## clean Ge(001)-2×1, reaction Si (adatom) + Ge (top layer) → Si (top layer) + Ge (adatom) (an adatom's exchange into the top layer), 2.56 nm² cell
HSE06-D3(BJ)//r2SCAN+rVV10 results
remark: not checked against measurements
activation energy Ea: 0.61 eV
reverse barrier: 0.75 eV

## an adlayer of atomic Ni on Al/Ni-terminated NiAl(110), 0.94 nm² cell
rev-vdW-DF2 results
remark: not checked against measurements
E_form per adsorbate (mean, 1.1 nm⁻², μ_Ni = bulk Ni): 0.96 eV
E_form per adsorbate (mean, 17.0 nm⁻², μ_Ni = bulk Ni): 0.17 eV
E_form per adsorbate (mean, 19.2 nm⁻², μ_Ni = bulk Ni): 0.23 eV